First-principles data

Within PET-OMat-S (machine-learned potential), NiAgZr2 (P4/mmm) is found to have a bulk modulus of 110 GPa.
NaCl-type ZrS was studied in PBEsol, where its bulk modulus equals 149 GPa.
As measured, NiO (Fm-3m) has a bulk modulus of 199 GPa (bunsenite, 298 K, isothermal). NiO (Fm-3m) was studied in rigid-ion Morse (force field) (remark: not the ground state), where its bulk modulus equals 195 GPa.
AlZr4Ge (P-6m2) was studied in PET-OMAD-S (machine-learned potential), where its bulk modulus equals 107 GPa.